First-principles data

r2SCAN+rVV10 gives Tl2CdBr3F (space group Immm) a number of 6s electrons per thallium atom in filled states of 2.0, an occupied Tl 6s band centre relative to the VBM of -3.54 eV, a number of 6p electrons per thallium atom in filled states of 0.6, an occupied Tl 6p band centre relative to the VBM of -2.17 eV, a number of 4d electrons per cadmium atom in filled states of 10 and an occupied Cd 4d band centre relative to the VBM of -7.18 eV.

r2SCAN+rVV10 gives Ag2SbTe3 (space group Immm) an Ag-4d N(E_F) per eV per Ag atom of 0.19, a Sb-5s N(E_F) per eV per Sb atom of 0.078, a Sb-5p N(E_F) per eV per Sb atom of 0.28, a Te-5s N(E_F) per eV per Te atom of 0.018 and a Te-5p N(E_F) per eV per Te atom of 0.71.

DFT (r2SCAN) gives Rb2H7P3O9 (space group P-1, #2) a conduction-band effective mass at 15° to the b direction of 1.5 m_e, an effective electron mass at 18° to the c direction of 2.3 m_e and an effective electron mass at 20° to the a* axis of 4.3 m_e.

hybrid DFT (HSE06) predicts that Sc3AsTe3 (space group P63/m, #176) has a theoretical band gap with SOC of 0.00 eV.

DFT (r2SCAN) predicts that Co9CeSi4 (space group I4/mcm, #140) has a Ce-5d N(E_F) per eV per Ce atom of 0.41, a Ce-4f N(E_F) per eV per Ce atom of 1.05, a Co-3d N(E_F) per eV per Co atom of 0.33 and a Si-3p N(E_F) per eV per Si atom of 0.23.

r2SCAN+SOC predicts that AgRbO2 (space group Cmcm, #63) has a valence-band spin splitting of 0.00 meV, a valence-band spin-splitting strength α_v of 0.00 eV Å, a spin-orbit-induced spin splitting in the conduction band of 0.00 meV and a coefficient α of the linear-in-k spin splitting in the conduction band of 0.00 eV Å.

r2SCAN+rVV10 gives Ta2SiTe4 (space group P21/c) a stiffness matrix element C44 of 12.8 GPa, a stiffness matrix element C55 of 9.3 GPa, a stiffness matrix element C66 of 72.3 GPa, a stiffness matrix element C15 of -2.7 GPa, a stiffness matrix element C25 of 3.2 GPa and a stiffness matrix element C35 of -0.2 GPa.

DFT (r2SCAN) predicts that Sn3ZnPd4Y2 (space group P-4m2, #115) has an average QTAIM charge of Y of 1.77 e, an average QTAIM charge of Pd of -0.97 e, an average QTAIM charge of Zn of 0.14 e and an average QTAIM charge of Sn of 0.07 e.

DFT (r2SCAN) gives CaIrPN (space group P4/nmm) a total DOS at the Fermi energy calculated with SOC of 0.16 per eV per atom and a cohesion energy calculated with SO coupling of 5.30 eV atom⁻¹.

r2SCAN+rVV10 gives KAcPo2 (space group R-3m) a conduction-band density-of-states effective mass of 1.2 m_e, an effective density of states in the conduction band at room temperature of 3.4e+19 per cm³, an energy distance from the lowest conduction band to the next of 1.63 eV, a hole effective mass of 0.79 m_e, a m_dh* of 1.3 m_e and an effective density of states in the valence band at room temperature of 3.7e+19 per cm³.

DFT (r2SCAN) gives ZnRh2W (space group P4/mmm, #123) a stiffness matrix element C11 of 446 GPa, a stiffness matrix element C12 of 126 GPa, a stiffness matrix element C13 of 183 GPa, a stiffness matrix element C33 of 308 GPa, a stiffness matrix element C44 of 151 GPa and a stiffness matrix element C66 of 92.5 GPa.

DFT (r2SCAN) gives NpInLi2O6 (space group R3, #146) an average QTAIM charge of Li of 0.91 e, an average QTAIM charge of In of 2.03 e, an average QTAIM charge of Np of 2.95 e and an average QTAIM charge of O of -1.13 e.

DFT (r2SCAN) predicts that SnZrHfC (space group P-3m1, #164) has a C_abs/V of a small sphere in water (400–700 nm) of 13 μm²/μm³ and a C_abs/V of a small sphere in water (700–1350 nm) of 6.7 μm²/μm³.

DFT (r2SCAN) predicts that Ga2Pd2Sr (space group P4/nmm, #129) has an optical dielectric constant (real part, 633 nm) of -13 and an optical dielectric constant (imaginary part, 633 nm) of 9.5.

DFT (r2SCAN) gives CuPt9Y2 (space group P4/mmm, #123) an optical dielectric constant (real part, 633 nm) of 8.7 and an optical dielectric constant (imaginary part, 633 nm) of 23.

r2SCAN+U gives CoBaO2 (space group P3121, #152) a band-gap shift per unit pressure of -1.3 meV/GPa, a theoretical bandgap volume deformation potential α_V of 0.12 eV, a theoretical change in the smallest direct energy gap per unit volumetric strain of 0.12 eV, a volume scaling exponent of the magnetic moment of 0.14 and a bulk modulus B of 90.7 GPa.

r2SCAN+rVV10 shifted to the HSE06 gap predicts that RbTlSe5 (space group Cm) has a theoretical optical absorption onset relative to E_g of 0.23 eV, a direct optical absorption onset E_onset at 10 μm⁻¹ of 1.77 eV, an optical absorption coefficient for vertical transitions at a wavelength of 589 nm of 19 per μm and an ideal solar conversion efficiency of a 0.5 micron thick PV cell without phonon-assisted absorption of 25.9 %.

r2SCAN+U predicts that Ni2PaRuO8 (space group Cmmm) has a volume of 11.4 Å³ per atom.

DFT (r2SCAN) predicts that TiNbPdAl (space group P4mm) has an optical dielectric constant (real part, 633 nm) of -2.6 and an optical dielectric constant (imaginary part, 633 nm) of 24.

DFT (r2SCAN) predicts that TaCo2B2 (space group I4/mmm) has a hyperbolic window width of 0.00 eV and an average interband dielectric loss factor ε″ over the 800–2500 nm band of 31.

r2SCAN+rVV10 predicts that Ba4BiP (space group P4/mmm) has a number of 5p electrons per barium atom in filled states of 6.0, a barium 5p band centre (filled states only, Fermi level at zero) of -14.67 eV, a number of 6s electrons per bismuth atom in filled states of 1.8, a bismuth 6s band centre (filled states only, Fermi level at zero) of -10.63 eV, a number of 6p electrons per bismuth atom in filled states of 4.9 and a bismuth 6p band centre (filled states only, Fermi level at zero) of -2.18 eV.

DFT (r2SCAN) predicts that Pu2PaLi3S6 (space group C2/m, #12) has a number of 3p electrons per sulfur atom in filled states of 4.7 and a sulfur 3p band centre (filled states only, Fermi level at zero) of -4.04 eV.

DFT (r2SCAN) gives Zn3La2Ba (space group P4/mmm, #123) a stiffness matrix element C11 of 62.0 GPa, a stiffness matrix element C12 of 27.6 GPa, a stiffness matrix element C13 of 26.8 GPa, a stiffness matrix element C33 of 63.5 GPa, a stiffness matrix element C44 of 26.2 GPa and a stiffness matrix element C66 of 29.6 GPa.

DFT (r2SCAN) gives Ga9Ni2Mg3 (space group Immm, #71) an electric field gradient (EFG) V_zz at nickel nuclei of 0.92 ×10²¹ V/m², an electric field gradient asymmetry η at the nickel nucleus of 0.10, a modulus of the nickel nuclear quadrupole coupling e²Qq/h of 3.61 MHz and a highest NQR transition frequency for Ni of 1.81 MHz.